First-principles data

Crystal & Symmetry & Case & Theory & Remark & Griffith K_Ic for the least tough crack-front direction [MPa m^0.5] & Mode I critical stress intensity factor from the Griffith criterion, maximized over crack-front directions [MPa m^0.5] \\
\hline
CuBe & Pm-3m & cleavage on the (100) plane & r2SCAN meta-GGA & this method missed its lab check; leaves out plastic flow and lattice trapping & 0.91 & 0.97 \\
CuPd & Pm-3m & cleavage on the (111) plane & r2SCAN meta-GGA & this method missed its lab check; leaves out plastic flow and lattice trapping & 0.78 & 0.83 \\